Q: What does RPBE give for Cr$_2$N$_2$NbW [P4mm, tetragonal] (remark: doubtful: it includes the strain energy of another functional's geometry)?
A: The formation energy from the elements is -0.33 eV atom⁻¹.

Q: What does optB86b-vdW give for Ag$_2$CaIN [P4/mmm, tetragonal]?
A: The formation energy from the elements is -0.38 eV atom⁻¹.